Calculated properties

At the DFT-PBE level, Ta3VO10 (No. 6) (+2% isotropic strain within the (001) plane) (remark: doubtful) shows an electron effective mass of 3.94 electron masses.
When unstrained Ru (hcp, P63/mmc) is measured, a = 2.7, c = 4.27 Å (298 K) and the density is 12.3 g/cm³ (300 K). According to DFT-r2SCAN, Ru (+2.25% isotropic strain within the (10-10) plane) has a lattice constant c of 4.359 Å, a density of 12.01 g/cm³, a mean distance to the nearest neighbour of 2.677 Å, a shortest distance from Ru to its first shell of neighbours of 2.677 Å, a longest distance from Ru to its first shell of neighbours of 2.770 Å and a strain normal to the (10-10) plane of -1.339 %.
According to PW91, ordered Ga0.75Al0.25P0.75As0.25 (No. 160) (-4.5% isotropic strain within the (11-20) plane) has a hole mass (harmonic mean over directions) of 0.268 m_e.
At the HSEsol level, σ-Ni2P2O7 (No. 14) (-1% isotropic strain within the (001) plane) (remark: not the ground state) shows a largest spin moment on one atom of 1.752 μB.
At the DFT-r2SCAN level, ordered Si0.125Ge0.875 (No. 215) shows a lowest optical phonon at the zone centre (negative if imaginary) of 82.41 cm⁻¹.
According to HSE06@PBE, ordered Sn0.5Si0.5O2 (No. 31) (-1% isotropic strain within the (001) plane) has a computed smallest direct gap of 3.674 eV.
At the PET-OMat-S (machine-learned potential) level, Zn3SeTe2 (Imm2) shows a volume of 27.5 Å³ per atom.
In the lab, Ni3Fe (phase not stated) at ambient pressure shows an ordered moment of 2.97 μB (for Fe, ordered alloy, order about 0.9 assumed, neutron diffraction). At the DFT-PBEsol level, Ni3Fe (No. 166) (at 6 GPa) shows a density of states within about 0.2 eV of the Fermi level of 1.214 states/eV per atom, a mean Fermi velocity of 2.707 10⁵ m/s, a spin polarisation near the Fermi level of -59.46 % and a largest spin moment on one atom of 2.281 μB.
According to MACE-MPA-0 (machine-learned potential), TiCrCN (No. 123) (remark: not the ground state) has a volume of 8.9 Å³ per atom.
At the DFT-PBEsol level, LaYAl2O6 (No. 121) shows a lattice constant a of 5.262 Å, a lattice constant c of 7.546 Å, a density of 6.005 g/cm³, a mean distance to the nearest neighbour of 1.995 Å, a shortest distance from Al to its first shell of neighbours of 1.886 Å and a longest distance from Al to its first shell of neighbours of 1.900 Å.
At the rSCAN level, Ba4GeSeTe4 (No. 160) shows a hole mass (harmonic mean over directions) of 0.516 m_e.
According to DFT-r2SCAN, BaTiO2Te (No. 107) has a density of states within about 0.2 eV of the Fermi level of 0.278 states/eV per atom.